Calculated properties

revPBE+D3(BJ) predicts that SnPbCs2I4Br2 (#47) (remark: doubtful: the cell and its end members may not have kept one structure) has a ΔE_mix vs. P4/mmm Cs2PbSnBr6 and P4/mmm Cs2PbSnI6 of 18.62 meV/atom.
DFT-PBEsol gives SnPbCs2I5Br (#47) (remark: doubtful: the cell and its end members may not have kept one structure) a ΔE_mix vs. P4/mmm Cs2PbSnBr6 and P4/mmm Cs2PbSnI6 of 12.72 meV/atom.
HSE03 gives Cs2PbSnIBr5 (Pmmm) (remark: doubtful: it includes the strain energy of another functional's geometry) a ΔE_mix vs. P4/mmm Cs2PbSnBr6 and P4/mmm Cs2PbSnI6 of 11.65 meV/atom.